Simulation summary

Formula & Space group & Functional & Result \\
\hline
Rb2CrF8 & C2/m & DFT-r2SCAN & site-resolved magnetic moment (Cr) 0.83 μB \\
K6CuF12 (potassium copper fluoride) & #148 & DFT-r2SCAN & site-resolved magnetic moment (Cu) 1.22 μB \\
Na3GdF7 & P1 & DFT-r2SCAN & site-resolved magnetic moment (Gd) 6.83 μB \\
Y-Fe-Al compound Y2FeAl3 & #166 & DFT-r2SCAN & site-resolved magnetic moment (Y) -0.05 μB \\
CoRhTaO6 & P42nm & r2SCAN+U & site-resolved magnetic moment (Co) 0.03 μB; site-resolved magnetic moment (Rh) 0.45 μB \\
Fe(CF3SO3)2·6H2O & #2 & r2SCAN+U+rVV10 & site-resolved magnetic moment (Fe) 3.51 μB \\
Ni-Pd compound NiPd5 & #65 & DFT-r2SCAN & site-resolved magnetic moment (Ni) 1.26 μB \\
RbK2CrF8 & P2/m & r2SCAN+U & site-resolved magnetic moment (Cr) 1.62 μB \\
Mn2FeO4 (manganese iron oxide) & #15 & r2SCAN+U & site-resolved magnetic moment (Fe) -3.94 μB \\
BaLaZnAmO5 & #69 & DFT-r2SCAN & site-resolved magnetic moment (Am) 5.35 μB \\
Ce2NHCl2 & #72 & DFT-r2SCAN & site-resolved magnetic moment (Ce) 0.92 μB; site-resolved magnetic moment (N) -0.04 μB \\
Ba6AsN & C2/m & r2SCAN+rVV10 & site-resolved magnetic moment (N) -0.03 μB \\